First-principles data

## SrLaO4 (Cm), (010) surface, 10.1 Å film
HISS results
work function φ: 5.2 eV

## V4NiGa (Cmmm, #65), (100) face, thickness t = 9.8 Å
GGA-PBEsol results
work function φ: 4.6 eV

## Y3ZnGa2 (P-3m1), (10-10) surface, 12.9 Å film
GGA-PBEsol results
work function φ: 3.4 eV

## ScTiCo2, (110) film, about 8 Å thick, with Lu for the outermost Sc
HSE results
work function φ: 3.8 eV

## Sb2AsS2, neutral antimony vacancy defect (VSb) (3-fold site) in a sheet, supercell size: 30 atoms
HSE results
remark: doubtful
work function φ: 4.5 eV

## MgNiSi (Pnma), (110) surface, 10.1 Å film
MS-B86bl results
work function φ: 4.1 eV

## CoPt3 (Pmmm), (110) surface, 8.8 Å film
DFT-LDA results
work function φ: 5.8 eV

## MgZrPdCu (F-43m, #216), (110) face, thickness t = 6.8 Å
optB88-vdW results
work function φ: 3.9 eV